## an N vacancy with added H near the interface of Si3N4 on the polar faces of GaN, 5.1 Å into the amorphous Si3N4 from interface 1, the Ga face, (0001), of GaN against Si3N4
DFT (r2SCAN) results
remark: one site in one model; shallow levels aren't counted; the passivant doesn't stay bonded at the defect; includes a wider rearrangement of the stack; its rebonding leaves an atom further out short of a bond; its depth differs with its charge
q(EF = E_VBM), GaN: 2 e
charge state with the lowest formation energy for EF at the CBM of GaN: 1 e

## amorphous InGaZnO_x (In/Ga/Zn molar ratio 4/1/1), O atom (bonded to 1 In, 1 Ga and 1 Zn; 3.16 Å from the defect) at an O vacancy (charge 0; the missing O was bonded to 2 In and 1 Ga; nearest metals In at 1.3 Å, In at 1.9 Å, Ga at 2.6 Å, Zn at 3.1 Å and In at 3.9 Å)
LAK on r2SCAN geometries results
remark: such values missed their lab check; a learned potential made the glass
nuclear quadrupole coupling constant C_Q of ¹⁷O: 4.40 MHz

## MgO (Fm-3m), B on Mg's site next to Li on Mg's site, charge -1, spin 1/2, about Cs symmetry, nucleus: B with 3 O at 1.51 to 1.58 Å, 1 Li at 2.50 Å and 2 Mg at 2.51 Å, part of the defect and with the most spin
PBEsol on HSE06 geometries results
a_iso(¹¹B): 525 MHz
dipolar hyperfine coupling T of ¹¹B (A∥ = a_iso + 2T): 29.2 MHz
¹¹B quadrupolar coupling constant CQ: -0.63 MHz
local spin population from Voronoi analysis: 0.524 electrons

## formation of Rh(CH2CHCH2)2* and CH2CHCH2* from Rh(CH2CHCH2)3* on rhodium (211) precovered with CO at an areal density of 7.3 × 10¹⁴ cm⁻², surface cell area 1.78 nm²
harmonic transition-state theory on optB88-vdW//rev-vdW-DF2 results
remark: the same calculation in rev-vdW-DF2 missed its lab check on clean surfaces' barriers; any barrier to entering the layer is left out; may be too fast, as any rise to the separated fragments isn't counted
log₁₀ of the reaction probability per gas-surface collision at 300 °C, without blocking by the layer: 0.0

## bare (-111) surface of monoclinic HfO2, band of the Hf-F stretch of F bonded to Hf and Mo (mixed with the symmetric Mo-F stretch of F bonded to Hf and Mo; the highest in wavenumber of 3 such; one mode per cell) at the reacting site after the step MoF6 → MoF5* + F*, cell area 1.3 nm²
rev-vdW-DF2 results
remark: other bonds also changed, which the equation doesn't show; the product may have lower forms
average length of the bonds undergoing the stretching vibration: 2.129 Å

## single Y atom on suspended single-layer InSe with one V_Se in the top face, as-landed position, atom supplied from below
r2SCAN+rVV10 results
Bader charge on the Y atom: 1.44 e
local magnetic moment on the Y atom from Hirshfeld partitioning: 0.73 Bohr magnetons
N↑ − N↓: 1 Bohr magnetons
r_min(Y–Se): 2.69 Å

## alpha-quartz silicon dioxide, N(O)–Zr(Si) complex, most stable geometry for each charge state
DD-r2SCAN results
remark: the supercell may bias an open shell's anisotropy; depends on the cell's size; not checked against measurements
dΔE_f/dε for (001) in-plane biaxial strain (positive in tension), q = +2, εF = 0 at the VBM: -61 meV/%
lowest slope of formation energy vs. tensile strain among defect orientations, uniaxial stress along [100], charge +2, Fermi level at the valence band maximum: -123 meV/%
upper limit over orientations of the formation energy vs. tensile strain slope, uniaxial stress along [100], charge +2, Fermi energy at the valence band edge: 85 meV/%

## single O adatom on bare W-terminated WC(0001)
rev-vdW-DF2 results
remark: not checked against measurements
adsorption energy referenced to the isolated gas-phase atom (negative if bound): -7.887 eV

## SiCl4 + GeH3 → SiCl3 + GeH3Cl (abstraction, gas phase)
transition-state theory with Eckart tunneling on ωB97M-V//ωB97X-D3(BJ) results
log10 of the per-collision reaction probability at 100 °C in the high-pressure limit: -15.6
log10 of the per-collision reaction probability at 200 °C in the high-pressure limit: -12.9
log10 of the per-collision reaction probability at 300 °C in the high-pressure limit: -11.2
log10 of the per-collision reaction probability at 400 °C in the high-pressure limit: -10.0

## amorphous Ga2O3 with an O vacancy, averaged across sites
HSE06 (relaxed in HSE06) + transition-state theory with r2SCAN prefactors results
remark: a learned potential made the glass; not checked against measurements; in r2SCAN it would probably ionise first at most sites; a larger cell would probably lower r2SCAN's barrier at most sites
log10 of the vacancy hop rate (s⁻¹), lowest-barrier hop, charge state 0, 400 °C: -0.3

## amorphous InGaZnO_x (In/Ga/Zn molar ratio 3/1/2), nearest metal to an H on metal at an O vacancy holding two H (charge 0)
r2SCAN ΔSCF results
remark: not checked against measurements; a learned potential made the glass; some sites include a lasting rearrangement of the glass
site-averaged In 3d CLS (8 In sites, site BE minus mean In BE in the defect-free film): 0.12 eV
In 3d BE shift vs. the defect-free film's In mean (lowest of 8 In sites): -0.19 eV
highest In 3d core-level shift among 8 In sites, relative to the mean In 3d binding energy of the defect-free film: 0.42 eV
1σ of the In 3d CLS (N = 8 sites with In as that atom): 0.19 eV
average In 3d BE shift for the 3 sites with 4 O and 1 H nearest neighbors (vs. the In mean in the defect-free film): 0.14 eV
average In 3d BE shift for the 3 sites with 5 O and 1 H nearest neighbors (vs. the In mean in the defect-free film): 0.15 eV

## a free-standing (001) film of 6 cation layers cut from monoclinic (P21/c) Hf0.5Zr0.5O2, Hf and Zr in alternate planes, 2×1 cell, bare, doped with 2 Sc for Hf and 1 O vacancy per 53 Å² cell, dopants in the second cation layer at the face with the lower vacuum level before doping
r2SCAN on r2SCAN+rVV10 geometries results
remark: the same calculation in r2SCAN+rVV10 missed its lab check
ΔE_seg from the slab center, negative if favorable: -0.117 eV per Sc